Calculated properties

Within MS-PBEl, a neutral neptunium-on-sodium antisite in Na₄NpO₅ [I4/m] (pure-element reservoirs, 30-atom supercell) (remark: doubtful: it includes the strain energy of another functional's geometry) is found to have a defect formation energy of -0.39 eV.
The (100) surface of Ta5Mo2 [I4/mmm] (4.8 Å film) was studied in EAM (force field), where its surface energy per unit area equals 2.43 J/m^2.
Hf₃Zn₂In (101) [P4/mmm] (11.7 Å thin film) was studied in PET-OMat-S (machine-learned potential), where its surface energy per unit area equals 1.49 J/m^2.
Within DFT (r2SCAN), Ba₂Ca₂MnCoN₄ [Cm] is found to have a volume per atom of 19.5 A^3/atom.
Within evGW0@r2SCAN, copper incorporated on the magnesium sublattice (site 3 of 3) in Mg₃Cd₂Zn₂O₇ [Cm] (1/9 substitution) is found to have a theoretical largest gap near EF of 1.629 eV and a theoretical electronic gap between occupied and empty levels of 1.629 eV.
An atomically thin sheet of OsOCl₂ [Immm] (3L) was studied in DFT (r2SCAN), where its theoretical band gap equals 0.00 eV.
La₅YBi₂Te₄ [C2] was studied in HISS, where its theoretical band gap equals 0.00 eV.
Within TASK, ordered In₀.₄Al₀.₆P [C2] (remark: doubtful) is found to have an average electron effective mass of 0.33 mₑ.
Within optB88-vdW, the (110) surface of In2AlAs3 [Cmc21] (4.1 Å film) is found to have an electron affinity (EA) of 3.61 eV.
Hf₃Te [I4̄] was studied in PET-OMat-S (machine-learned potential), where its volume per atom equals 22.2 A^3/atom.
InGa₂As₂Sb (010) [Cm] (10.5 Å thin film) was studied in r2SCAN+D4, where its surface energy per unit area equals 0.69 J/m^2.
Within hybrid DFT (HSE06), MnRhCl₆ [C2] (remark: doubtful) is found to have a theoretical band gap of 1.17 eV.
The (11-20) surface of NiAs-type NbS [P63/mmc] (4.9 Å film) was studied in MACE-MPA-0 (machine-learned potential), where its surface energy per unit area equals 1.00 J/m^2.
Gold incorporated on the copper sublattice (6-fold site) in SrPtCu₄ [P6̄m2] (1/24 substitution) was studied in DFT (LDA), where its DOS near EF (about ±0.4 eV) equals 0.284 states/eV per atom.
Within DFT (r2SCAN), BaIn (010) [Cmcm] (6.2 Å thin film) (remark: doubtful) is found to have a DOS near EF (about ±0.2 eV) of 0.427 states/eV per atom.
Within BEEF-vdW, yttrium incorporated on the plutonium sublattice (next to 6 B, 2 Pu and 12 Rh) in Pu₂Ir₃Rh₃B₄ [P6/mmm] (1/4 substitution) is found to have a DOS near EF (about ±0.4 eV) of 0.965 states/eV per atom, a spin polarization ratio near the Fermi energy of 60.51 %, a net spin magnetic moment per cell of 14.85 Bohr magnetons and a maximum local spin moment of 5.095 Bohr magnetons.
AgBiF₄ [I4₁md] was studied in DFT (r2SCAN), where its average electron effective mass equals 2.32 mₑ.
Ag₂CdGeSe₃Te (010) [Cm] (8.4 Å thin film) was studied in hybrid DFT (HSE06), where its electron affinity (EA) equals 4.32 eV.
Within SOGGA, a neutral copper vacancy (next to 12 Cu) in AgCu₃ [P4/mmm] (Cu-rich environment, 32 atoms per supercell) is found to have a defect formation energy of 1.29 eV.
N substituting for Se in Cd2HgSeTe2 [Cm] (1 in 6) was studied in DFT (r2SCAN), where its lattice parameter a equals 14.90 Å, its lattice constant b equals 4.474 Å, its unit-cell parameter c equals 6.366 Å, its average of the 4 shortest interatomic distances from the doping site equals 2.181 Å and its change in cell volume per atom equals -3.337 %.
Sr₂MnFeO₆ [P4/mmm] was studied in HSE12s, where its maximum local spin moment equals 3.843 Bohr magnetons.
BaPdP [P6̄m2] was studied in hybrid DFT (HSE06), where its theoretical band gap equals 0.00 eV.
AgNiO₂ (001) [C2/c] (5.0 Å thin film) was studied in DFT (r2SCAN), where its theoretical band gap equals 0.23 eV.
V₂Ga₃Si [Fdd2] was studied in DFT (PBEsol) (remark: doubtful: the reference from which the result counts may be unsound), where its mixing energy relative to VGa₂ and VSi₂ in the Fddd structure equals -9.391 meV atom⁻¹.